Formula, System, Method, Remark, Result
reaction of the HF2⁻ anion with SiF3–NHSi(CH3)3 (model compound for SiCN) that cleaves the Si–N linkage in water, "explicit solvation by 3 further H2O, 1 mol dm⁻³ etchant, by an associative mechanism", r2SCAN-D4/SMD//B3LYP-D4, this method missed its lab check; the change with temperature is unreliable; ωB97M-V's Si-N barriers are far below those from measured etch rates, log10 of the reaction rate per bond in 1/s from the Eyring equation at 80 °C with 1 M etchant 7.6
the aqueous cleavage of the Si-N bond of SiH(OH)2-NHSiH3 (a cluster model of silicon nitride) by HF with HCl, "3 further explicit waters, etchant at 1 mol/L, its parts already together, associative path", DLPNO-CCSD(T)/CBS//B3LYP-D4 plus ωB97M-V/SMD solvation, this method missed its lab check; the change with temperature is unreliable; ωB97M-V's Si-N barriers are far below those from measured etch rates, log10 of the reaction rate per bond in 1/s from the Eyring equation at 80 °C with the preassociated etchant complex at 1 M 7.7